First-principles data

Crystal & Symmetry & Functional & Result \\
\hline
C5H3ClCuN2O2 & Pc & r2SCAN+rVV10 & minimum carbon–hydrogen bond distance d_min 1.08 Å; minimum carbon–oxygen bond distance d_min 1.24 Å; minimum carbon–nitrogen bond distance d_min 1.33 Å; minimum copper–oxygen bond distance d_min 1.95 Å; minimum copper–chlorine bond distance d_min 2.22 Å \\
Cs3Ca2NpSe6 & C2/m, #12 & r2SCAN+rVV10 & minimum neptunium–selenium bond distance d_min 2.78 Å; minimum calcium–selenium bond distance d_min 2.97 Å; minimum cesium–selenium bond distance d_min 3.53 Å \\
Sc5Rh4Ga & P4/mmm, #123 & r²SCAN & minimum scandium–rhodium bond distance d_min 2.77 Å; minimum scandium–gallium bond distance d_min 2.88 Å \\
LaPdAuIn2 & P4/nmm, #129 & r²SCAN & minimum palladium–indium bond distance d_min 2.64 Å; minimum gold–indium bond distance d_min 2.67 Å; minimum lanthanum–palladium bond distance d_min 3.51 Å \\
Ba3EuBr4F4 & P4mm & r2SCAN+rVV10 & minimum europium–fluorine bond distance d_min 2.55 Å; minimum barium–fluorine bond distance d_min 2.64 Å; minimum europium–bromine bond distance d_min 3.23 Å; minimum bromine–fluorine bond distance d_min 3.24 Å; minimum barium–bromine bond distance d_min 3.35 Å \\
Ti8NiPd3 & P4/mmm, #123 & r²SCAN & minimum titanium–nickel bond distance d_min 2.62 Å; minimum titanium–palladium bond distance d_min 2.73 Å \\
LaSnTe & P4/nmm, #129 & r2SCAN+rVV10 & minimum Sn–Sn interatomic distance 3.09 Å; minimum lanthanum–tellurium bond distance d_min 3.21 Å \\
PrNiGe3 & Cmmm, #65 & r²SCAN & minimum nickel–germanium bond distance d_min 2.35 Å; minimum praseodymium–germanium bond distance d_min 3.12 Å \\
CsKAgP & P21/m & r2SCAN+rVV10 & minimum silver–phosphorus bond distance d_min 2.44 Å; minimum potassium–phosphorus bond distance d_min 3.38 Å; minimum cesium–potassium bond distance d_min 3.53 Å \\
FeNiIrGa & F-43m & r²SCAN & minimum iron–iridium bond distance d_min 2.55 Å; minimum iron–nickel bond distance d_min 2.55 Å; minimum nickel–gallium bond distance d_min 2.55 Å \\
NiRh14Ir & Amm2, #38 & r²SCAN & minimum nickel–rhodium bond distance d_min 2.65 Å; minimum rhodium–iridium bond distance d_min 2.66 Å; minimum Rh–Rh interatomic distance 2.66 Å \\
NiAu2F8 & C2 & r2SCAN+U+rVV10 & minimum gold–fluorine bond distance d_min 1.91 Å; minimum nickel–fluorine bond distance d_min 1.98 Å \\